Computed values

Ga4As2O9 (P321) by r2SCAN+rVV10 → ρ 5.30 g/cc, cohesive energy per atom 4.75 eV atom⁻¹
PdRu2O4 (P2/m) by DFT (r2SCAN) → ρ 6.55 g/cc, decomposition energy (negative if stable) 300 meV atom⁻¹, cohesive energy per atom 4.73 eV atom⁻¹, N(E_F) 0.48 per eV per atom
CrGa4Ge (I4/mcm) by DFT (r2SCAN) → ρ 6.42 g/cc, decomposition energy (negative if stable) 152 meV atom⁻¹, cohesive energy per atom 3.06 eV atom⁻¹, N(E_F) 0.50 per eV per atom
BeCN2 (Cmc21) by r2SCAN+rVV10 → ρ 2.72 g/cc, cohesive energy per atom 5.94 eV atom⁻¹
MgCoRh2 (Fm-3m) by DFT (r2SCAN) → ρ 8.72 g/cc, decomposition energy (negative if stable) 44 meV atom⁻¹, cohesive energy per atom 4.54 eV atom⁻¹, N(E_F) 0.95 per eV per atom
Ga2O (Pca21) by DFT (r2SCAN) → ρ 5.30 g/cc, decomposition energy (negative if stable) 64 meV atom⁻¹, cohesive energy per atom 3.96 eV atom⁻¹, N(E_F) 0.04 per eV per atom [experiment: Ga2O (phase not stated): density 4.77 g/cm³]
Mn3Fe4Pd (P4mm) by DFT (r2SCAN) → ρ 7.73 g/cc, decomposition energy (negative if stable) 125 meV atom⁻¹, cohesive energy per atom 4.07 eV atom⁻¹, N(E_F) 0.56 per eV per atom
HfV4O6 (P-31m) by r2SCAN+U → ρ 6.66 g/cc, decomposition energy (negative if stable) 74 meV atom⁻¹
CoCrMoO4 (Imma) by r2SCAN+U → ρ 5.73 g/cc, decomposition energy (negative if stable) 18 meV atom⁻¹
ZnTi2GeS6 (Pm) by r2SCAN+rVV10 → ρ 3.43 g/cc, decomposition energy (negative if stable) 50 meV atom⁻¹, cohesive energy per atom 4.52 eV atom⁻¹, N(E_F) 0.09 per eV per atom
LaMnPd6 (Fm-3m) by DFT (r2SCAN) → ρ 10.32 g/cc, decomposition energy (negative if stable) 33 meV atom⁻¹, cohesive energy per atom 4.53 eV atom⁻¹, N(E_F) 0.39 per eV per atom
Cs2SnI4Cl2 (C2/m) by DFT (r2SCAN) → ρ 4.20 g/cc, decomposition energy (negative if stable) 18 meV atom⁻¹, cohesive energy per atom 2.66 eV atom⁻¹
CoGaNbO6 (Pna21) by r2SCAN+U → ρ 5.90 g/cc, decomposition energy (negative if stable) 111 meV atom⁻¹
Nb5B2N2 (Cmmm) by DFT (r2SCAN) → ρ 7.84 g/cc, decomposition energy (negative if stable) 108 meV atom⁻¹, cohesive energy per atom 6.93 eV atom⁻¹, N(E_F) 0.40 per eV per atom
Sb4As2Te3 (P-3m1) by r2SCAN+rVV10 → ρ 6.37 g/cc, decomposition energy (negative if stable) 13 meV atom⁻¹, cohesive energy per atom 2.82 eV atom⁻¹, N(E_F) 0.05 per eV per atom
Fe4Os (I4/mmm) by DFT (r2SCAN) → ρ 11.22 g/cc, decomposition energy (negative if stable) 31 meV atom⁻¹, cohesive energy per atom 5.32 eV atom⁻¹, N(E_F) 0.51 per eV per atom